formula; space group; case; method; volume [Å^3/atom]
Pt2La2O3N; Fmmm; -; HSE; 14.4
SnCa6O8; Fm-3m; -; GGA-PBEsol; 14.2
AgCuSe4O10; P-1; -; LDA+U; 12.5
InCdLi2; F-43m; -; SevenNet-l3i5 (machine-learned potential); 19.6
C54 Al2Ru; -; -; revTPSS; 13.7
Sc3N; R-3c; -; SevenNet-0 (machine-learned potential); 18.5
Al2CuCo; P4/mmm; -; DFT-LDA; 11.7
PtTa; Pmma; uniaxial strain ε = +2% along [001]; GGA-PBEsol; 16.1